DFT results

Calculations on yttrium and germanium co-doped monoclinic ZrO2 (P21/c) on 12.5% and 6.25% of cation sites respectively, with 3.12% of O sites vacant for charge compensation (stress-free, one quasi-random Zr26Y4Ge2O62 cell) with r2SCAN+rVV10 yield an effective coordination number of O of 3.2 and a mean bond length around O of 2.118 Å.

With r2SCAN+rVV10, we obtain for polar orthorhombic (Pca21) ZrO2 with Ba on 3.12% of the cation sites and Ta on 6.25% of the cation sites (stress-free, one quasi-random Zr29Ta2BaO64 cell) an effective coordination number of O of 3.3 and a mean bond length around O of 2.138 Å.

Calculations on t-Hf0.5Zr0.5O2:Zn (P42/nmc) with 3.12% Zn on the cation sublattice and 1.56% charge-compensating V_O on the O sublattice (clamped to the polar phase's (111) plane at 0% biaxial strain, in its own lowest orientation, one quasi-random Zr16Hf15ZnO63 cell) with r2SCAN+rVV10 yield an effective coordination number of O of 3.3 and a mean bond length around O of 2.137 Å.

Calculations on tetragonal P42/nmc HfO2 with La and Ta substituting 6.25% and 6.25% of the cations, respectively (stress-free, one quasi-random Hf28La2Ta2O64 cell) with r2SCAN+rVV10 (remark: the tetragonal cell is distorted, and is tetragonal only on average) yield an effective coordination number of O of 3.2 and a mean bond length around O of 2.132 Å.

With r2SCAN+rVV10, we obtain for 6.25 cat.% Si-doped tetragonal Hf0.5Zr0.5O2 (P42/nmc) with 3.12% uncompensated O vacancies per O site (stress-free, one quasi-random Hf15Zr15Si2O62 cell) (remark: the tetragonal cell is distorted, and is tetragonal only on average) an effective coordination number of O of 3.0 and a mean bond length around O of 2.083 Å.

With r2SCAN+rVV10, we obtain for (Na, Ga)-codoped w-ZnO with Na on 4.17% and Ga on 4.17% of cation sites (stress-free, one quasi-random Zn44Na2Ga2O48 cell) an effective coordination number of O of 3.9 and a mean bond length around O of 1.964 Å.

Calculations on Hf0.5Zr0.5O2 (Pbcn, SG 60) with titanium at 6.25% of cation sites (clamped to the polar phase's (111) plane at +3% biaxial strain, in its own lowest orientation, one quasi-random Hf15Zr15Ti2O64 cell) with r2SCAN+rVV10 yield an effective coordination number of O of 2.9 and a mean bond length around O of 2.086 Å.

Calculations on tetragonal P42/nmc Hf0.5Zr0.5O2 with Ge substituting 9.38% of the cations (stress-free, one quasi-random Zr15Hf14Ge3O64 cell) with r2SCAN+rVV10 yield an effective coordination number of O of 2.9 and a mean bond length around O of 2.077 Å.

With r2SCAN+rVV10, we obtain for the non-polar Pbcn phase of HfO2 with 12.5% of the cations replaced by In and 12.5% by Nb (stress-free, one quasi-random Hf24In4Nb4O64 cell) an effective coordination number of O of 2.8 and a mean bond length around O of 2.069 Å.

Calculations on ZrO2 in the antipolar Pbca structure, dual-substituted on the cation sublattice with 6.25% Y and 6.25% Nb (clamped to the polar phase's (001) plane at 0% biaxial strain, in its own lowest orientation, one quasi-random Zr28Y2Nb2O64 cell) with r2SCAN+rVV10 yield an effective coordination number of O of 3.4 and a mean bond length around O of 2.143 Å.

With r2SCAN+rVV10, we obtain for monoclinic (P21/c) Hf0.5Zr0.5O2 with Pb on 6.25% of the cation sites and compensating vacancies on 3.12% of the O sites (stress-free, one quasi-random Hf15Zr15Pb2O62 cell) an effective coordination number of O of 3.3 and a mean bond length around O of 2.133 Å.

With r2SCAN+rVV10, we obtain for polar Pca2₁ ZrO2 with cation-site fractions of 6.25% Ga and 6.25% Ta (stress-free, one quasi-random Zr28Ga2Ta2O64 cell) an effective coordination number of O of 3.3 and a mean bond length around O of 2.123 Å.

With r2SCAN+rVV10, we obtain for tetragonal (P42/nmc) Hf0.5Zr0.5O2 with Sn on 6.25% of the cation sites and uncompensated vacancies on 3.12% of the O sites (stress-free, one quasi-random Hf15Zr15Sn2O62 cell) an effective coordination number of O of 3.3 and a mean bond length around O of 2.140 Å.

With r2SCAN+rVV10, we obtain for Hf-doped wurtzite Zn0.67Mg0.33O with Hf on 2.08% of cation sites and charge-compensating vacancies on 2.08% of cation sites (stress-free, one quasi-random Zn30Mg16HfO48 cell) an effective coordination number of O of 3.9 and a mean bond length around O of 1.970 Å.

Calculations on polar orthorhombic (Pca21) Hf0.5Zr0.5O2 with La on 6.25% of the cation sites and compensating vacancies on 1.56% of the O sites (clamped to the polar phase's (001) plane at -1% biaxial strain, in its own lowest orientation, one quasi-random Hf15Zr15La2O63 cell) with r2SCAN+rVV10 yield an effective coordination number of O of 3.3 and a mean bond length around O of 2.134 Å.

Calculations on antipolar orthorhombic (Pbca) ZrO2 with Y on 12.5% of the cation sites and Ta on 12.5% of the cation sites (stress-free, one quasi-random Zr24Y4Ta4O64 cell) with r2SCAN+rVV10 yield an effective coordination number of O of 3.3 and a mean bond length around O of 2.140 Å.

Calculations on t-Hf0.5Zr0.5O2:Gd (P42/nmc) with 6.25% Gd on the cation sublattice and 1.56% charge-compensating V_O on the O sublattice (clamped to the polar phase's (111) plane at -2% biaxial strain, in its own lowest orientation, one quasi-random Hf15Zr15Gd2O63 cell) with r2SCAN+rVV10 (remark: the tetragonal cell is distorted, and is tetragonal only on average) yield an effective coordination number of O of 3.3 and a mean bond length around O of 2.143 Å.

With r2SCAN+rVV10, we obtain for Zn0.67Mg0.33O (wurtzite), Sr content 4.17% of cation sites (stress-free, one quasi-random Zn30Mg16Sr2O48 cell) an effective coordination number of O of 3.9 and a mean bond length around O of 1.975 Å.

Calculations on the non-polar Pbcn phase of HfO2 with 6.25% of the cations replaced by In and 6.25% by Ta (stress-free, one quasi-random Hf28In2Ta2O64 cell) with r2SCAN+rVV10 yield an effective coordination number of O of 2.9 and a mean bond length around O of 2.075 Å.

With r2SCAN+rVV10, we obtain for monoclinic P21/c Hf0.75Zr0.25O2 with 3.12% cation-site Sr doping and 1.56% of O sites vacant for charge compensation (stress-free, one quasi-random Hf23Zr8SrO63 cell) an effective coordination number of O of 3.4 and a mean bond length around O of 2.131 Å.

Calculations on tetragonal P42/nmc HfO2 with Y and Nb substituting 12.5% and 12.5% of the cations, respectively (stress-free, one quasi-random Hf24Y4Nb4O64 cell) with r2SCAN+rVV10 yield an effective coordination number of O of 3.1 and a mean bond length around O of 2.123 Å.

Calculations on ZrO2 with the monoclinic P21/c structure and dual cation substitution by La (12.5%) and Nb (12.5%) (stress-free, one quasi-random Zr24La4Nb4O64 cell) with r2SCAN+rVV10 yield an effective coordination number of O of 3.2 and a mean bond length around O of 2.143 Å.

With r2SCAN+rVV10, we obtain for Hf0.5Zr0.5O2 (Pbcn, SG 60) with tin at 37.5% of cation sites (stress-free, one quasi-random Sn12Hf10Zr10O64 cell) an effective coordination number of O of 2.9 and a mean bond length around O of 2.079 Å.

With r2SCAN+rVV10, we obtain for monoclinic P21/c Hf0.5Zr0.5O2 with 6.25% cation-site Ca doping and 3.12% of O sites vacant for charge compensation (clamped to the polar phase's (001) plane at 0% biaxial strain, in its own lowest orientation, one quasi-random Hf15Zr15Ca2O62 cell) an effective coordination number of O of 3.4 and a mean bond length around O of 2.131 Å.

With r2SCAN+rVV10, we obtain for tetragonal (P42/nmc) Hf0.5Zr0.5O2 with Ga on 6.25% of the cation sites and compensating vacancies on 1.56% of the O sites (clamped to the polar phase's (111) plane at +1% biaxial strain, in its own lowest orientation, one quasi-random Hf15Zr15Ga2O63 cell) (remark: the tetragonal cell is distorted, and is tetragonal only on average) an effective coordination number of O of 3.2 and a mean bond length around O of 2.119 Å.

Calculations on polar Pca2₁ HfO2 with cation-site fractions of 3.12% Al and 3.12% Ta (stress-free, one quasi-random Hf30AlTaO64 cell) with r2SCAN+rVV10 yield an effective coordination number of O of 3.4 and a mean bond length around O of 2.119 Å.

With r2SCAN+rVV10, we obtain for HfO2 with the monoclinic P21/c structure and dual cation substitution by Lu (12.5%) and Nb (12.5%) (stress-free, one quasi-random Hf24Lu4Nb4O64 cell) an effective coordination number of O of 3.4 and a mean bond length around O of 2.122 Å.

With r2SCAN+rVV10, we obtain for tetragonal P42/nmc ZrO2 with La and Nb substituting 6.25% and 6.25% of the cations, respectively (clamped to the polar phase's (001) plane at 0% biaxial strain, in its own lowest orientation, one quasi-random Zr28La2Nb2O64 cell) an effective coordination number of O of 3.0 and a mean bond length around O of 2.137 Å.

With r2SCAN+rVV10, we obtain for antipolar orthorhombic (Pbca) Hf0.5Zr0.5O2 with Ge on 6.25% of the cation sites (clamped to the polar phase's (111) plane at -1% biaxial strain, in its own lowest orientation, one quasi-random Hf15Zr15Ge2O64 cell) an effective coordination number of O of 3.4 and a mean bond length around O of 2.119 Å.

Calculations on tetragonal (P42/nmc) Hf0.5Zr0.5O2 with N on 9.38% of the anion sites and compensating vacancies on 4.69% of the O sites (stress-free, one quasi-random Hf16Zr16O55N6 cell) with r2SCAN+rVV10 yield an effective coordination number of O of 3.5 and a mean bond length around O of 2.154 Å.

Calculations on yttrium and titanium co-doped monoclinic ZrO2 (P21/c) on 12.5% and 6.25% of cation sites respectively, with 3.12% of O sites vacant for charge compensation (stress-free, one quasi-random Zr26Y4Ti2O62 cell) with r2SCAN+rVV10 yield an effective coordination number of O of 3.3 and a mean bond length around O of 2.131 Å.

With r2SCAN+rVV10, we obtain for Zn0.67Mg0.33O (wurtzite), Be content 16.7% of cation sites (stress-free, one quasi-random Zn24Mg16Be8O48 cell) an effective coordination number of O of 3.6 and a mean bond length around O of 1.886 Å.